osmium in P6₃/mmc, V dissolved
functional: RPBE on r²SCAN geometries
remark: the same calculation in r2SCAN missed its lab check on differences between solutes
activation energy for vacancy-mediated diffusion at equilibrium, referenced to the most stable site: 6.01 eV

silver in Fm3̄m, Cd dissolved
functional: optB86b-vdW on r²SCAN geometries
remark: the same calculation in r2SCAN missed its lab check on differences between solutes
activation energy for vacancy-mediated diffusion at equilibrium, referenced to the most stable site: 1.56 eV

Ti in P63/mmc, dissolved K
functional: PBEsol on r²SCAN geometries
remark: the same calculation in r2SCAN missed its lab check on differences between solutes; this route is in doubt
activation energy for vacancy-mediated diffusion at equilibrium, referenced to the most stable site: 2.36 eV